DFT results

According to r2SCAN, Be substituting for N in tantalum(III) nitride (P-62m, hexagonal) (remark: not checked against measurements; may not be converged with the cell's size) has a Be impurity formation energy, referenced to bulk Be and N2 of 5.27 eV.
According to DD-PBE0 on HSE06 geometries, a Co interstitial defect in corundum (aluminum(III) oxide) (spin-1 center in the +1 charge state, symmetry close to S6) has a total net spin on aluminum atoms of -0.03 electrons, a total net spin on cobalt atoms of 1.85 electrons and a total net spin on oxygen atoms of 0.17 electrons.
According to HSE06 ΔSCF on r2SCAN+rVV10 geometries, a Cl atom (in BCl2; bonded to B; one of 2 alike) of reacted BCl3 (split into BCl2 (on O) and CH3Cl (with CH3 from the slab, with no bond to the surface)) on α-cristobalite SiO2(101) with 4.9 OCH3 per nm² (coverage 0.61 per nm²) (remark: not checked against measurements; other products may be lower) has a ΔBE(Cl 2p3/2) vs. Cl bonded to B in BCl3(g) of -2.09 eV.
According to r2SCAN+rVV10, Sc single atom on free-standing 1L h-BN with a four-atom vacancy cluster (one N plus three neighbours) terminated by 6 H, one per rim atom (activated state for permeation through the membrane) has a distance of closest approach between Sc and B atoms of 2.55 Å and an energy penalty for distorting the sheet of 1.62 eV.